DFT results

| Compound | Space group | System | Theory | Result |
|---|---|---|---|---|
| LaTh2B2C3 | Pm | treated as non-magnetic | r2SCAN+rVV10 | density 8.15 g/cm^3; E_coh per atom 7.07 eV/atom; N(EF) 0.242 per eV per atom |
| HfTe3 | Cmcm | - | rev-vdW-DF2 | density 8.31 g/cm^3; energy above the convex hull of competing phases 195 meV atom⁻¹; N(EF) 0.29 per eV per atom |
| Ba2SbTe2F3 | Pmn21 | treated as non-magnetic | rev-vdW-DF2 | density 5.48 g/cm^3 |
| Zr5Ir3C | P63/mcm | - | r2SCAN meta-GGA | density 11.05 g/cm^3; energy above the convex hull of competing phases 78 meV atom⁻¹; E_coh per atom 7.22 eV/atom; N(EF) 0.90 per eV per atom |
| Re2BeSi | P4mm | - | r2SCAN meta-GGA | density 13.89 g/cm^3; E_coh per atom 6.19 eV/atom; N(EF) 0.17 per eV per atom |
| TiAuAl | P63/mmc | - | r2SCAN meta-GGA | density 9.20 g/cm^3; energy above the convex hull of competing phases -39 meV atom⁻¹; E_coh per atom 4.44 eV/atom; N(EF) 0.55 per eV per atom |
| Hf4MoPd | P4/mmm | - | DFT (PBE) | density 12.98 g/cm^3; energy above the convex hull of competing phases 76 meV atom⁻¹; E_coh per atom 6.17 eV/atom; N(EF) 1.26 per eV per atom |
| LaPdCuSi2 | I-4m2 | - | DFT-LDA | density 7.19 g/cm^3; N(EF) 0.37 per eV per atom |